Simulation summary

With PBEsol on HSE06 geometries, we obtain for an O vacancy (charge 0; 1.8 Å into the amorphous SiO2 from the interface; nearest its centre are Si at 1.4 Å, Si at 1.4 Å and O at 2.4 Å) in a stack of SiO2-capped Si0.75Ge0.25(001) pseudomorphically strained to silicon (remark: atoms' shifts narrowly missed their lab check; one small model of the interface; the alloy is an ordered stand-in) an initial-state Ge 2p binding-energy shift caused by the defect (one atom 3.0 Å from the defect's centre) of 0.06 eV, an initial-state Si 2p binding-energy shift caused by the defect (one atom 3.3 Å from the defect's centre, the lower in value of 2 sorts there) of -0.12 eV, an initial-state Si 2p binding-energy shift caused by the defect (one atom 3.3 Å from the defect's centre, the higher in value of 2 sorts there) of 0.11 eV, an initial-state O 1s binding-energy shift caused by the defect (one atom 3.3 Å from the defect's centre) of 0.05 eV, an initial-state O 1s binding-energy shift caused by the defect (one atom 3.6 Å from the defect's centre) of -0.08 eV and an initial-state Si 2p binding-energy shift caused by the defect (mean over 2 atoms 3.7 Å from the defect's centre) of -0.03 eV.